First-principles data

| crystal | space group | theory | remark | result |
|---|---|---|---|---|
| Ni$_{9}$O$_{10}$ (nickel oxide) | C2/m | r2SCAN+U | the magnetic order is undecided | maximum local magnetic moment 1.67 Bohr magnetons; spontaneous magnetization 0.00 T; absolute value of the spin polarization at E$_{F}$ 100 %; energy advantage of parallel spin alignment over the best alternative arrangement -63 meV per magnetic atom |
| HMnO$_{4}$Sb | P2$_{1}$ | DFT (r2SCAN) | - | maximum local magnetic moment 4.09 Bohr magnetons; spontaneous magnetization 0.00 T; energy advantage of parallel spin alignment over the best alternative arrangement -24 meV per magnetic atom |